Computed values

low quartz (silica), As–Mg complex (As<sub>Si</sub>–Mg<sub>Si</sub>), ground-state configuration in each charge state | HSEsol (remark: the supercell may bias an open shell's anisotropy; not checked against measurements) | strain derivative of the formation energy in charge state 0 under tensile biaxial strain in the (001) plane -108 meV/% | strain sensitivity of the defect formation energy under [100] uniaxial tensile stress, signed minimum over orientations (q = 0) -92 meV/% | strain derivative of the defect formation energy for uniaxial stress along [100] (tensile strain positive), charge state 0, maximum over defect orientations 17 meV/%
β-gallium oxide [C2/m, #12], Ca–H complex (Ca<sub>Ga</sub>–H<sub>i</sub>), ground-state configuration in each charge state | DD-r2SCAN (remark: the supercell may bias an open shell's anisotropy; not checked against measurements) | biaxial strain coefficient of the formation energy ((001) plane, tensile strain positive) in charge state +1, Fermi energy at the valence-band maximum -279 meV/% | ∂E<sub>form</sub>/∂ε for [100] uniaxial loading with free lateral relaxation, tensile strain positive, charge +1, Fermi energy at the VBM -89 meV/%
corundum (alumina), Pt at the Al position (Pt<sub>Al</sub>), ground-state configuration in each charge state | DD-r2SCAN (remark: the supercell may bias an open shell's anisotropy; not checked against measurements) | strain derivative of the formation energy in charge state 0 under tensile biaxial strain in the (001) plane -248 meV/% | strain sensitivity of the defect formation energy under [100] uniaxial tensile stress, signed minimum over orientations (q = 0) -122 meV/% | strain derivative of the defect formation energy for uniaxial stress along [100] (tensile strain positive), charge state 0, maximum over defect orientations -53 meV/%